DFT results

the Ba-Ni-Ga compound BaNiGa$_{2}$ in #166 was studied in r²SCAN, where its formation energy equals -0.43 eV/atom.

the potassium gallium silicide KGaSi in #187 was studied in PBEsol+D3(BJ), where its formation energy equals -0.11 eV/atom.

the lanthanum scandium phosphide LaScP$_{2}$ in #166 was studied in r²SCAN, where its formation energy equals -1.70 eV/atom.

Within r2SCAN+rVV10+SOC, PbHgS2 in C2/m (remark: doubtful: it includes the strain energy of another functional's geometry) is found to have a formation energy of -0.37 eV/atom.

Ge2Zn3O5 in Cm was studied in BEEF-vdW, where its formation energy equals -1.26 eV/atom.

NiPd2O4 in Cmmm was studied in RPA@r2SCAN, where its formation energy equals -0.40 eV/atom.

the magnesium titanium gold silicide MgTiAu$_{2}$Si$_{2}$ in #187 was studied in HSE (remark: doubtful: it includes the strain energy of another functional's geometry), where its formation energy equals -0.46 eV/atom.

Within HSE, the zirconium ruthenium tin germanide Zr$_{3}$Ru$_{6}$Sn$_{2}$Ge in #71 is found to have a formation energy of -0.86 eV/atom.

Within HSE, PtCu2In in P4/mmm (remark: doubtful: it includes the strain energy of another functional's geometry) is found to have a formation energy of -0.31 eV/atom.

Within rSCAN, the strontium copper germanide SrCuGe$_{3}$ in #107 is found to have a formation energy of -0.33 eV/atom.

Within r²SCAN, ZrV3Ru4 in P4/mmm (remark: doubtful) is found to have a formation energy of -0.36 eV/atom.

the gold gallium sulfide AuGaS$_{2}$ in #122 was studied in LDA, where its formation energy equals -0.45 eV/atom.

Within r2SCAN-L, the cesium potassium fluoride Cs$_{4}$KF$_{5}$ in #79 is found to have a formation energy of -2.75 eV/atom.

Within LDA, In7 N1 P6 in #119 (remark: doubtful: it includes the strain energy of another functional's geometry) is found to have a formation energy of -0.15 eV/atom.

Within optB88-vdW, the scandium yttrium aluminum nitride Sc$_{3}$Y$_{2}$Al$_{2}$N$_{7}$ in #166 (remark: doubtful: it includes the strain energy of another functional's geometry) is found to have a formation energy of -1.79 eV/atom.

Fr6Se2IBr in P-6m2 was studied in r2SCAN+D4 (remark: doubtful: it includes the strain energy of another functional's geometry), where its formation energy equals -1.37 eV/atom.

Within AM05, Rh2AgIn3 in P4/mmm is found to have a formation energy of -0.26 eV/atom.

GaAl4Sb5 in R3m was studied in PET-OMAD-S+D3(BJ) (machine-learned potential), where its formation energy equals -0.04 eV/atom.

the Ta-Be compound Ta$_{3}$Be$_{2}$ in #127 was studied in PET-OMAD-S (machine-learned potential), where its formation energy equals -0.17 eV/atom.

Within r²SCAN, the Hf-Zr compound HfZr$_{2}$ in #189 is found to have a formation energy of 0.00 eV/atom.

Within HSE, Ba2Sr2AsSbBr2 in P2/m is found to have a formation energy of -1.72 eV/atom.

Within N12, PdGaIn4 in P4/mmm is found to have a formation energy of -0.15 eV/atom.

Within GGA-PBEsol, the Ru-Ni-Al compound Ru$_{2}$NiAl$_{3}$ in #123 is found to have a formation energy of -0.67 eV/atom.

LaSc2NC2 in P-3m1 was studied in WC, where its formation energy equals -0.59 eV/atom.